PBE0-D3(BJ) on r²SCAN+rVV10 geometries gives one Ar atom in amorphous SiO2 of low density (at one cell's bottleneck, in a ring of 9 Si and 9 O atoms, centred 2.78 Å from the nearest atom of the undisturbed glass, closest contact Ar to O 2.93 Å) (remark: not checked against measurements; the glass is a bond-switching model) an activation energy of permeability (peak of the lowest-barrier path across the glass, gas-phase reference) of 0.02 eV and a diffusion barrier (highest point on the lowest-barrier path through the glass, relative to the lowest-energy site) of 0.25 eV.
HSE06 (partly with r²SCAN force constants) + T-matrix and Boltzmann transport predicts that Mg on Al's site in zinc-blende AlP (F-43m) (charge -1, no free-carrier scattering, 1e20 defects/cm³) (remark: the same calculation in r2SCAN missed its lab check on dopants that give free carriers; the defect's scattering is probably a little low) has a lattice thermal conductivity (T = 300 K, boundary mean free path Λb = 20 nm) of 12.0 W/(m·K), a lattice thermal conductivity (T = 300 K, boundary mean free path Λb = 100 nm) of 26.7 W/(m·K) and a lattice thermal conductivity (T = 300 K, boundary mean free path Λb = 1000 nm) of 51.0 W/(m·K).
harmonic transition-state theory on optB88-vdW//rev-vdW-DF2 predicts that the reaction Ru(C2H5)Cp(CO)* → RuCp(CO)* + C2H5* on Ru(10-11) (remark: the same calculation in rev-vdW-DF2 missed its lab check on barriers; a bond is so stretched that an adsorbate may be little more than its pieces; the barrier may be far too high, as the path may not begin at the reactant's lowest pose; the path may not begin at the reactant's pose) has a log10 of the forward rate constant in s⁻¹ at 200 °C of 1.6, a log10 of the forward rate constant in s⁻¹ at 300 °C of 3.4 and a log10 of the forward rate constant in s⁻¹ at 400 °C of 4.6.
HSE06 (relaxed in HSE06) predicts that interstitial H in amorphous In-Zn oxide (In:Zn = 1:1) (162-atom sample no. 2, Fermi level at the conduction band minimum, against ½H2) (remark: a learned potential made the glass; not checked against measurements) has a formation energy of the most favorable site in the +1 charge state of -1.32 eV and a formation energy at the most stable site in charge state -1 (hydride only at charge -1) of 0.83 eV.
LAK on r²SCAN geometries gives an O atom (bonded to 1 In and 3 Zn at 1.97 to 2.16 Å) (the higher in coupling of 2 such) in amorphous In-Zn-O with In:Zn = 1:3 (quenched sample no. 3, free of defects) (remark: such values missed their lab check; a learned potential made the glass) a ¹⁷O quadrupole coupling C_Q (eQV_zz/h) of -1.09 MHz.
transition-state theory on rev-vdW-DF2//r²SCAN+rVV10 (no better than guessing on published processes) predicts that the initial uptake of tricarbonyl(trimethylenemethane)ruthenium after the inhibitor bis(dimethylamino)dimethylsilane (100 Pa; a layer with a one-molecule gap in each cell wherever it stays, which leaves SiOCH with none) on clean Pt(111) vs. methylated amorphous SiO2 as a proxy for SiOCH, with Si-CH3 and OH densities of 2.8 and 1.4 nm⁻² (precursor supplied at 10 Pa) (remark: this method missed its lab check on sticking probabilities; first steps on ideal surfaces, not a film's selectivity; one patch of a glass that a learned potential made; the limits are for a further step that takes 1 s or no time; the slab may have a lower form; this approach missed its lab check on selectivity; uptake on Pt(111) may be too high; uptake on SiOCH may be too low) has a lower bound on the orders of magnitude by which uptake is faster on Pt(111) than on SiOCH at 250 °C of 9.9, a lower bound on the orders of magnitude by which uptake is faster on Pt(111) than on SiOCH at 350 °C of 9.0, an upper bound on log10 of the uptake-rate ratio, Pt(111) to SiOCH, at 250 °C of 12.3 and an upper bound on log10 of the uptake-rate ratio, Pt(111) to SiOCH, at 350 °C of 13.1.
DFT-PBEsol predicts that randomly placed Ti atoms on Hf sites in HfN (Fm-3m, no. 225) (defect-to-lattice-site ratio 12.0:100, corresponding to 24% of the hafnium positions) has a root-mean-square displacement of atoms from their ideal lattice positions of 0.04 Å and a largest principal strain against the perfect crystal at equal volume (in any cell, uncertain by up to 2 points) of 0.2 %.
r²SCAN with half a core hole predicts that an O atom (neighbours Ga at 1.87 Å (which has 4 O), Ga at 1.91 Å (6 O), In at 2.06 Å (6 O)) in amorphous In-Ga oxide (In:Ga = 1:1) (defect-free, quenched sample 3, 1 eV broadening, energy scale calibrated to ZnO's measured peak) (remark: not checked against measurements; a learned potential made the glass) has an O K-edge absorption cross section at the 1st of 3 peaks of 1.04 Mb, a X-ray absorption cross-section σ at the 2nd of 3 O K-edge peaks of 0.83 Mb and a σ_peak (O K-edge XAS, peak 3 of 3) of 0.96 Mb.